First-principles data

When lead lanthanum niobium oxide (Pb2LaNbO6) in I4/m, No. 87 is calculated with r2SCAN+rVV10, the formation enthalpy is -2.44 eV/atom.
We ran revTPSS on HfZrZn2 in Fm-3m and found that its average volume per atom is 17.3 Å3/atom.
We ran r2SCAN meta-GGA on calcium manganese fluoride (CaMnF6) in R-3m, No. 166 and found that its average volume per atom is 11.5 Å3/atom.
When ClGaS in P21/m, No. 11 is calculated with DD-PBE0, the computed band-gap energy is 4.68 eV.
We ran PET-OMat-S (machine-learned potential) on Ti4IrCu in P4/mmm and found that its formation enthalpy is -0.41 eV/atom.
We ran HSE12s on AsNb8P7 in Cmm2, No. 35 (under biaxial strain of +1.6% in the (010) plane, other dimensions fixed) and found that its computed band-gap energy is 0.00 eV.
When In6LuScO2 in Fm-3m is calculated with rev-vdW-DF2, the average DOS within approximately ±0.2 eV of the Fermi level is 0.785 states/eV per atom.
When PtZn2In intermetallic in I-4m2, No. 119 (in the PtAu2In lattice) is calculated with HSE06 hybrid DFT, the average DOS within approximately ±0.2 eV of the Fermi level is 0.197 states/eV per atom and the Fermi velocity averaged over the Fermi surface is 11.60 10⁵ m/s.
When As5BIn4 in R3m, No. 160 is calculated with PET-OMat-S (machine-learned potential), the Hill shear modulus is 22.06 GPa, the VRH-averaged elastic modulus E is 58.20 GPa, the single-crystal elastic constant C11 is 76.03 GPa, the single-crystal elastic constant C12 is 44.29 GPa, the single-crystal elastic constant C13 is 32.65 GPa and the single-crystal elastic constant C33 is 115.7 GPa.
When sodium calcium lutetium hydride (NaCaLuH6) in P-6, No. 174 (under an applied pressure of 5 GPa) is calculated with HSE06 hybrid DFT, the computed band-gap energy is 4.26 eV.
We ran HSE06 hybrid DFT on Rh4Au in I4/m and found that its average DOS within approximately ±0.4 eV of the Fermi level is 0.917 states/eV per atom and its highest Γ-point phonon frequency of the simulation cell is 225.0 cm-1.
We ran HSE06 hybrid DFT on lead selenide (PbSe2) in Pa-3, No. 205 (-1.2% isotropic strain within the (111) plane) and found that its length of lattice vector a is 7.222 Å, its density is 6.443 g/cm^3, its average distance from each atom to its closest neighbor is 2.595 Å, its shortest Se–X distance (X in the first shell) is 2.353 Å, its maximum distance from Se to its first-shell neighbors is 2.356 Å and its strain along the (111) plane normal is 1.708 %.